{"compound": "orthorhombic PbSe₄", "space_group": "No. 19", "system": "level: amset-hse06, length: 12, thickness: 3, oxide: 0.7, gates: 2, supply: 0.6, off: -8", "method": "DEVSIM on a coarser mesh, from AMSET on HSE06's bands", "on-state current of the ring oscillator's n-channel transistor [μA/μm]": 838, "pFET on-current in the ring oscillator [μA/μm]": 671}